First-principles data

hexagonal GaN (#186), (10-10) cleavage with O occupying interstitial sites on the fracture plane, WZ phase, O coverage of the plane 1.51 nm⁻² = 1 per 4 primitive surface cells, cell charge q = 0, interlayer distance at the cut 1.84 Å, both surfaces Ga–N terminated | r²SCAN+rVV10 on r²SCAN geometries (remark: not checked against measurements) | change in rigid work of separation per O atom relative to the pure crystal -1.51 eV | critical stress σ_c for rigid cleavage, estimated at the r²SCAN peak-stress opening 36.3 GPa | estimated change in peak cohesive stress (σ_max − σ_max,pure)/σ_max,pure at the r2SCAN peak-traction opening -5.8 %
cubic TiN (#225), (100) cleavage with O occupying interstitial sites on the fracture plane, O sheet, 2.79 per nm² or 1 per 4 primitive cells of the plane, charge-balanced cell, separation between atomic planes 2.12 Å apart, outermost atoms Ti and N on either side | r²SCAN (remark: not checked against measurements) | change in rigid work of separation per O atom relative to the pure crystal -2.29 eV | critical cleavage stress σ_c for rigid separation 18.2 GPa | peak traction change Δσ_max/σ_max,0 relative to the pure crystal -43.3 %